crystal; system; method; remark; initial-state O 1s core-level binding energy shift relative to the O average in the defect-free film [eV]; initial-state chemical shift of the O 1s XPS binding energy from the same atom's defect-free value [eV]
InGaZnO₄ in a low-density amorphous state at 5.24 g/cm³; "O atom (bonded to 1 In, 1 Ga and 1 Zn; 2.75 Å from the defect) at an O vacancy holding one H (charge -1; as H on metal; the missing O was bonded to 2 In, 1 Ga and 1 Zn; nearest metals Zn at 1.8 Å, Ga at 1.9 Å, In at 2.0 Å, In at 2.6 Å and In at 3.8 Å)"; r²SCAN; "not checked against measurements; a learned potential made the glass; it may ionize in a larger cell; metals trap two of the electrons, and in HSE06 such forms are almost never as stable as charge +1; without the cell's charged background, about 0.2 eV higher per unit of positive charge; with the core hole its sign may differ"; -0.25; -0.07